Simulation summary

[scalar-relativistic CCSD(T)] an isolated pair of neutral Na and Mg atoms, lowest electronic state found, relative to the separate atoms (remark: not checked against measurements): interatomic potential energy U(r) at r = 0.1 Å = 9933.5 eV, interatomic potential energy U(r) at r = 0.125 Å = 6979.9 eV, interatomic potential energy U(r) at r = 0.15 Å = 5165.9 eV, interatomic potential energy U(r) at r = 0.2 Å = 3109.7 eV, interatomic potential energy U(r) at r = 0.25 Å = 1989.6 eV, interatomic potential energy U(r) at r = 0.3 Å = 1320.1 eV
[scalar-relativistic ωB97M-V] isolated neutral Na–Si atom pair, most stable electronic state found, E = 0 for the dissociated atoms (remark: not checked against measurements): interatomic potential energy U(r) at r = 0.1 Å = 11451.7 eV, interatomic potential energy U(r) at r = 0.125 Å = 8042.9 eV, interatomic potential energy U(r) at r = 0.15 Å = 5943.5 eV, interatomic potential energy U(r) at r = 0.2 Å = 3534.9 eV, interatomic potential energy U(r) at r = 0.25 Å = 2234.6 eV, interatomic potential energy U(r) at r = 0.3 Å = 1479.6 eV
[scalar-relativistic MP2] an isolated pair of neutral I and Ba atoms, lowest electronic state found, relative to the separate atoms (remark: not checked against measurements): interatomic potential energy U(r) at r = 1.6 Å = 45.69 eV, interatomic potential energy U(r) at r = 1.8 Å = 22.67 eV, interatomic potential energy U(r) at r = 2 Å = 9.973 eV, interatomic potential energy U(r) at r = 2.2 Å = 3.154 eV, interatomic potential energy U(r) at r = 2.4 Å = -0.489 eV, interatomic potential energy U(r) at r = 2.6 Å = -2.368 eV
[scalar-relativistic Hartree-Fock] an isolated pair of neutral He and Tc atoms, lowest electronic state found, relative to the separate atoms (remark: not checked against measurements): interatomic potential energy U(r) at r = 2.2 Å = 0.723 eV, interatomic potential energy U(r) at r = 2.4 Å = 0.496 eV, interatomic potential energy U(r) at r = 2.6 Å = 0.337 eV
[scalar-relativistic Hartree-Fock] isolated neutral Co–Rb atom pair, most stable electronic state found, E = 0 for the dissociated atoms (remark: not checked against measurements): interatomic potential energy U(r) at r = 0.25 Å = 10219.9 eV, interatomic potential energy U(r) at r = 0.3 Å = 6771.8 eV, interatomic potential energy U(r) at r = 0.35 Å = 4478.4 eV, interatomic potential energy U(r) at r = 0.4 Å = 3083.9 eV, interatomic potential energy U(r) at r = 0.45 Å = 2215.4 eV, interatomic potential energy U(r) at r = 0.5 Å = 1627.0 eV
[scalar-relativistic ωB97M-V] isolated neutral B–Xe atom pair, most stable electronic state found, E = 0 for the dissociated atoms (remark: not checked against measurements): interatomic potential energy U(r) at r = 0.15 Å = 8900.3 eV, interatomic potential energy U(r) at r = 0.2 Å = 5203.1 eV, interatomic potential energy U(r) at r = 0.25 Å = 3249.1 eV, interatomic potential energy U(r) at r = 0.3 Å = 2146.1 eV, interatomic potential energy U(r) at r = 0.35 Å = 1496.2 eV, interatomic potential energy U(r) at r = 0.4 Å = 1088.7 eV
[scalar-relativistic ωB97M-V] an isolated pair of neutral Br atoms, lowest electronic state found, relative to the separate atoms (remark: not checked against measurements): interatomic potential energy U(r) at r = 1.3 Å = 43.84 eV, interatomic potential energy U(r) at r = 1.4 Å = 27.76 eV, interatomic potential energy U(r) at r = 1.5 Å = 16.96 eV, interatomic potential energy U(r) at r = 1.6 Å = 9.778 eV, interatomic potential energy U(r) at r = 1.8 Å = 1.982 eV, interatomic potential energy U(r) at r = 2 Å = -1.116 eV
[scalar-relativistic ωB97M-V] isolated neutral Rb–W atom pair, most stable electronic state found, E = 0 for the dissociated atoms (remark: not checked against measurements; lacks spin-orbit coupling, which matters here): interatomic potential energy U(r) at r = 1.8 Å = 8.739 eV, interatomic potential energy U(r) at r = 2 Å = 3.805 eV, interatomic potential energy U(r) at r = 2.2 Å = 1.441 eV, interatomic potential energy U(r) at r = 2.4 Å = 0.168 eV, interatomic potential energy U(r) at r = 2.6 Å = -0.585 eV, interatomic potential energy U(r) at r = 2.8 Å = -1.027 eV
[scalar-relativistic r2SCAN] isolated neutral F–Zr atom pair, most stable electronic state found, E = 0 for the dissociated atoms (remark: not checked against measurements): interatomic potential energy U(r) at r = 0.15 Å = 11792.1 eV, interatomic potential energy U(r) at r = 0.2 Å = 6926.7 eV, interatomic potential energy U(r) at r = 0.25 Å = 4357.7 eV, interatomic potential energy U(r) at r = 0.3 Å = 2852.2 eV, interatomic potential energy U(r) at r = 0.35 Å = 1939.0 eV, interatomic potential energy U(r) at r = 0.4 Å = 1367.7 eV
[scalar-relativistic CCSD(T)] isolated neutral F–Ga atom pair, most stable electronic state found, E = 0 for the dissociated atoms (remark: not checked against measurements): interatomic potential energy U(r) at r = 0.15 Å = 9413.5 eV, interatomic potential energy U(r) at r = 0.2 Å = 5361.8 eV, interatomic potential energy U(r) at r = 0.25 Å = 3397.2 eV, interatomic potential energy U(r) at r = 0.3 Å = 2281.0 eV, interatomic potential energy U(r) at r = 0.35 Å = 1534.7 eV, interatomic potential energy U(r) at r = 0.4 Å = 1057.8 eV
[scalar-relativistic MP2] isolated neutral Sc–Br atom pair, most stable electronic state found, E = 0 for the dissociated atoms (remark: not checked against measurements): interatomic potential energy U(r) at r = 1.3 Å = 36.57 eV, interatomic potential energy U(r) at r = 1.4 Å = 23.34 eV, interatomic potential energy U(r) at r = 1.5 Å = 14.23 eV, interatomic potential energy U(r) at r = 1.6 Å = 7.917 eV, interatomic potential energy U(r) at r = 1.8 Å = 0.583 eV, interatomic potential energy U(r) at r = 2 Å = -2.681 eV
[scalar-relativistic PBE0] isolated neutral Kr–Cs atom pair, most stable electronic state found, E = 0 for the dissociated atoms (remark: not checked against measurements): interatomic potential energy U(r) at r = 2.2 Å = 6.063 eV, interatomic potential energy U(r) at r = 2.4 Å = 3.262 eV, interatomic potential energy U(r) at r = 2.6 Å = 1.732 eV, interatomic potential energy U(r) at r = 2.8 Å = 0.912 eV, interatomic potential energy U(r) at r = 3 Å = 0.480 eV, interatomic potential energy U(r) at r = 3.25 Å = 0.219 eV
[scalar-relativistic ωB97M-V] isolated neutral S–Pt atom pair, most stable electronic state found, E = 0 for the dissociated atoms (remark: not checked against measurements; lacks spin-orbit coupling, which matters here): interatomic potential energy U(r) at r = 1.6 Å = 1.948 eV, interatomic potential energy U(r) at r = 1.8 Å = -2.774 eV, interatomic potential energy U(r) at r = 2 Å = -3.950 eV
[scalar-relativistic PBE0] isolated neutral N–Cl atom pair, most stable electronic state found, E = 0 for the dissociated atoms (remark: not checked against measurements): interatomic potential energy U(r) at r = 0.1 Å = 8946.3 eV, interatomic potential energy U(r) at r = 0.125 Å = 6291.0 eV, interatomic potential energy U(r) at r = 0.15 Å = 4659.2 eV, interatomic potential energy U(r) at r = 0.2 Å = 2802.2 eV, interatomic potential energy U(r) at r = 0.25 Å = 1791.8 eV, interatomic potential energy U(r) at r = 0.3 Å = 1190.4 eV
[scalar-relativistic CCSD(T)] isolated neutral Ne–Ge atom pair, most stable electronic state found, E = 0 for the dissociated atoms (remark: not checked against measurements): interatomic potential energy U(r) at r = 1.8 Å = 1.655 eV, interatomic potential energy U(r) at r = 2 Å = 0.797 eV, interatomic potential energy U(r) at r = 2.2 Å = 0.376 eV, interatomic potential energy U(r) at r = 2.4 Å = 0.168 eV, interatomic potential energy U(r) at r = 2.6 Å = 0.068 eV
[scalar-relativistic CCSD(T)] isolated neutral Mg–Rb atom pair, most stable electronic state found, E = 0 for the dissociated atoms (remark: not checked against measurements): interatomic potential energy U(r) at r = 0.3 Å = 3466.1 eV, interatomic potential energy U(r) at r = 0.35 Å = 2363.0 eV, interatomic potential energy U(r) at r = 0.4 Å = 1680.1 eV, interatomic potential energy U(r) at r = 0.45 Å = 1239.6 eV, interatomic potential energy U(r) at r = 0.5 Å = 938.0 eV, interatomic potential energy U(r) at r = 0.6 Å = 543.0 eV
[scalar-relativistic r2SCAN] an isolated pair of neutral Mn and Y atoms, lowest electronic state found, relative to the separate atoms (remark: not checked against measurements): interatomic potential energy U(r) at r = 0.6 Å = 905.4 eV, interatomic potential energy U(r) at r = 0.7 Å = 527.3 eV, interatomic potential energy U(r) at r = 0.8 Å = 299.7 eV, interatomic potential energy U(r) at r = 0.9 Å = 173.0 eV, interatomic potential energy U(r) at r = 1 Å = 102.5 eV, interatomic potential energy U(r) at r = 1.1 Å = 61.64 eV
[scalar-relativistic r2SCAN] an isolated pair of neutral Al and Pd atoms, lowest electronic state found, relative to the separate atoms (remark: not checked against measurements): interatomic potential energy U(r) at r = 1.1 Å = 58.85 eV, interatomic potential energy U(r) at r = 1.2 Å = 35.44 eV, interatomic potential energy U(r) at r = 1.3 Å = 20.93 eV, interatomic potential energy U(r) at r = 1.4 Å = 11.82 eV, interatomic potential energy U(r) at r = 1.5 Å = 6.033 eV, interatomic potential energy U(r) at r = 1.6 Å = 2.323 eV
[scalar-relativistic r2SCAN] isolated neutral Ca–I atom pair, most stable electronic state found, E = 0 for the dissociated atoms (remark: not checked against measurements): interatomic potential energy U(r) at r = 2 Å = 2.551 eV, interatomic potential energy U(r) at r = 2.2 Å = -0.924 eV, interatomic potential energy U(r) at r = 2.4 Å = -2.639 eV
[scalar-relativistic MP2] isolated neutral Rb–Te atom pair, most stable electronic state found, E = 0 for the dissociated atoms (remark: not checked against measurements): interatomic potential energy U(r) at r = 2.6 Å = -1.062 eV
[scalar-relativistic r2SCAN] isolated neutral Ga–Pd atom pair, most stable electronic state found, E = 0 for the dissociated atoms (remark: not checked against measurements): interatomic potential energy U(r) at r = 1.3 Å = 35.98 eV, interatomic potential energy U(r) at r = 1.4 Å = 21.11 eV, interatomic potential energy U(r) at r = 1.5 Å = 11.74 eV, interatomic potential energy U(r) at r = 1.6 Å = 5.831 eV, interatomic potential energy U(r) at r = 1.8 Å = -0.184 eV, interatomic potential energy U(r) at r = 2 Å = -2.358 eV
[scalar-relativistic Hartree-Fock] isolated neutral Fe–Ga atom pair, most stable electronic state found, E = 0 for the dissociated atoms (remark: not checked against measurements): interatomic potential energy U(r) at r = 0.25 Å = 8522.6 eV, interatomic potential energy U(r) at r = 0.3 Å = 5530.7 eV, interatomic potential energy U(r) at r = 0.35 Å = 3800.4 eV, interatomic potential energy U(r) at r = 0.4 Å = 2593.5 eV, interatomic potential energy U(r) at r = 0.45 Å = 1780.3 eV, interatomic potential energy U(r) at r = 0.5 Å = 1255.8 eV
[scalar-relativistic PBE0] an isolated pair of neutral In and Os atoms, lowest electronic state found, relative to the separate atoms (remark: not checked against measurements; lacks spin-orbit coupling, which matters here): interatomic potential energy U(r) at r = 1.8 Å = 7.806 eV, interatomic potential energy U(r) at r = 2 Å = 1.714 eV, interatomic potential energy U(r) at r = 2.2 Å = -0.925 eV, interatomic potential energy U(r) at r = 2.4 Å = -2.047 eV
[scalar-relativistic r2SCAN] isolated neutral Cl–Ar atom pair, most stable electronic state found, E = 0 for the dissociated atoms (remark: not checked against measurements): interatomic potential energy U(r) at r = 1 Å = 86.15 eV, interatomic potential energy U(r) at r = 1.1 Å = 55.61 eV, interatomic potential energy U(r) at r = 1.2 Å = 36.73 eV, interatomic potential energy U(r) at r = 1.3 Å = 25.11 eV, interatomic potential energy U(r) at r = 1.4 Å = 17.99 eV, interatomic potential energy U(r) at r = 1.5 Å = 12.80 eV
[scalar-relativistic MP2] an isolated pair of neutral Li and Ta atoms, lowest electronic state found, relative to the separate atoms (remark: not checked against measurements; lacks spin-orbit coupling, which matters here): interatomic potential energy U(r) at r = 2.2 Å = -0.363 eV
[scalar-relativistic LDA] isolated neutral Cu–Bi atom pair, most stable electronic state found, E = 0 for the dissociated atoms (remark: not checked against measurements; lacks spin-orbit coupling, which matters here): interatomic potential energy U(r) at r = 1.1 Å = 123.3 eV, interatomic potential energy U(r) at r = 1.2 Å = 76.86 eV, interatomic potential energy U(r) at r = 1.3 Å = 48.10 eV, interatomic potential energy U(r) at r = 1.4 Å = 29.55 eV, interatomic potential energy U(r) at r = 1.5 Å = 17.69 eV, interatomic potential energy U(r) at r = 1.6 Å = 10.06 eV
[scalar-relativistic CCSD(T)] isolated neutral Na–Br atom pair, most stable electronic state found, E = 0 for the dissociated atoms (remark: not checked against measurements): interatomic potential energy U(r) at r = 0.2 Å = 7404.7 eV, interatomic potential energy U(r) at r = 0.25 Å = 4671.6 eV, interatomic potential energy U(r) at r = 0.3 Å = 3063.1 eV, interatomic potential energy U(r) at r = 0.35 Å = 2080.2 eV, interatomic potential energy U(r) at r = 0.4 Å = 1461.7 eV, interatomic potential energy U(r) at r = 0.45 Å = 1061.9 eV
[scalar-relativistic Hartree-Fock] isolated neutral Zr–Ta atom pair, most stable electronic state found, E = 0 for the dissociated atoms (remark: not checked against measurements): interatomic potential energy U(r) at r = 0.8 Å = 595.6 eV, interatomic potential energy U(r) at r = 0.9 Å = 362.9 eV, interatomic potential energy U(r) at r = 1 Å = 224.0 eV
[scalar-relativistic ωB97M-V] isolated neutral Si–Co atom pair, most stable electronic state found, E = 0 for the dissociated atoms (remark: not checked against measurements): interatomic potential energy U(r) at r = 1.8 Å = -1.321 eV, interatomic potential energy U(r) at r = 2 Å = -2.005 eV
[scalar-relativistic ωB97M-V] isolated neutral Sn–Hg atom pair, most stable electronic state found, E = 0 for the dissociated atoms (remark: not checked against measurements): interatomic potential energy U(r) at r = 1.5 Å = 39.79 eV, interatomic potential energy U(r) at r = 1.6 Å = 25.91 eV, interatomic potential energy U(r) at r = 1.8 Å = 10.81 eV, interatomic potential energy U(r) at r = 2 Å = 4.227 eV, interatomic potential energy U(r) at r = 2.2 Å = 1.371 eV, interatomic potential energy U(r) at r = 2.4 Å = 0.180 eV
[scalar-relativistic LDA] isolated neutral Zn–Se atom pair, most stable electronic state found, E = 0 for the dissociated atoms (remark: not checked against measurements): interatomic potential energy U(r) at r = 2 Å = -1.861 eV, interatomic potential energy U(r) at r = 2.2 Å = -1.957 eV
[scalar-relativistic r2SCAN] isolated neutral S–Tl atom pair, most stable electronic state found, E = 0 for the dissociated atoms (remark: not checked against measurements): interatomic potential energy U(r) at r = 0.7 Å = 629.4 eV, interatomic potential energy U(r) at r = 0.8 Å = 380.6 eV, interatomic potential energy U(r) at r = 0.9 Å = 233.7 eV